DFT results

With HSE06@PBE, we obtain for In<sub>6</sub>Al<sub>2</sub>P<sub>6</sub>SbAs (Cm) a computed band gap of 1.25 eV.